DFT results

Task: estimate the r2SCAN result for RhSbO4 (I41md).
Answer: density 7.15 g/cm³

Task: estimate the r²SCAN+rVV10 result for Cs3TlU2Se6 (C2/m).
Answer: electron density of states mass 9.1 m_e, effective density of conduction states at 300 K 6.9e+20 per cm³, distance to the next conduction band of its spin 0.05 eV, hole mass 3.1 m_e, hole density of states mass 3.5 m_e and effective density of valence states at 300 K 1.6e+20 per cm³

Task: estimate the r²SCAN+rVV10 result for C₄H₁₁GaN₂S₂ (P2₁/c).
Answer: field gradient Vzz (Ga) -2.36 ×10²¹ V/m², field gradient's asymmetry (Ga) 0.60, quadrupole coupling size (Ga) 9.76 MHz and highest NQR line (Ga) 5.17 MHz

Q: What does r2SCAN give for Ag4Zn2F9 (C2/c)?
A: The magnetisation is 0.055 T and the spin polarisation at Fermi level is -100 %.

Task: estimate the r2SCAN result for Mg₅Sc₂Zr (Amm2).
Answer: mean Bader charge (Sc) 0.90 e, mean Bader charge (Mg) 0.58 e and mean Bader charge (Zr) -4.70 e

Task: estimate the HSE06 result for LiLuRb₂Sb₂ (Ibam).
Answer: calculated least direct gap 1.75 eV, calculated band gap with spin-orbit coupling 1.70 eV and calculated least direct gap with spin-orbit coupling 1.73 eV

Task: estimate the r2SCAN result for CsO₆PaW (Imma).
Answer: energy above hull 27 meV/atom, cohesive energy 6.50 eV/atom, density 6.67 g/cm³ and formation energy with spin-orbit coupling -2.940 eV/atom

Q: What does r2SCAN give for Hf2TaPd (P4/mmm)?
A: The unscreened plasma energy of free electrons is 5.17 eV, the least unscreened plasma energy over polarisations is 3.66 eV, the lowest plasmon is 18.62 eV, the plasmonic quality −ε1/ε2 at 633 nm is 0.48, the sunlight absorbed by an opaque piece is 36 % and the daylight through a 10 nm film is 24 %.